First-principles data

DFT-r2SCAN gives Ti2WRu (P4/mmm, no. 123) a number of electrons in occupied 3d states per Ti atom of 2.8, a Ti 3d-band center vs. EF (occupied states) of -1.85 eV, a number of electrons in occupied 5d states per W atom of 5.1, a W 5d-band center vs. EF (occupied states) of -1.87 eV, a number of electrons in occupied 4d states per Ru atom of 7.4 and a Ru 4d-band center vs. EF (occupied states) of -2.57 eV.
r2SCAN+U gives FeSeO4·H2O (C2/c) a number of electrons in occupied 3d states per Fe atom of 6.2, a centre of gravity of the occupied Fe 3d states with respect to the top of the valence band of -3.12 eV, a number of electrons in occupied 1s states per H atom of 0.3, a centre of gravity of the occupied H 1s states with respect to the top of the valence band of -8.83 eV, a number of electrons in occupied 4p states per Se atom of 1.4 and a centre of gravity of the occupied Se 4p states with respect to the top of the valence band of -7.21 eV.